{"compound": "wurtzite Al0.67Sc0.33N(0001) capacitor with Ru(0001) electrodes under short-circuit boundary conditions", "system": "8 cation planes thick, ordered alloy with zigzag chains of the rarer cation, hcp Ru strained to fit the film, abrupt single-domain model, with 1/3 N added for each outermost cation at its top interface, polarized toward the top interface", "method": "r2SCAN+rVV10", "remark": "not checked against measurements; includes any change in the interface's reconstruction", "energy change from the stoichiometric interface (relative to N2 at 0 K, uncorrected) [eV per N added]": -1.21}
{"compound": "a shorted capacitor of polar (Pca21) Hf0.5Zr0.5O2 (111) between Rh(111) electrodes", "system": "6 cation planes thick, ordered alloy, fcc Rh strained to fit the film, abrupt single-domain model, polarization counted from cubic fluorite, with 1/2 N added for each outermost cation at its top interface, polarized toward the top interface", "method": "r2SCAN+rVV10", "remark": "not checked against measurements; includes any change in the interface's reconstruction", "energy change from the stoichiometric interface (relative to N2 at 0 K, uncorrected) [eV per N added]": -0.38}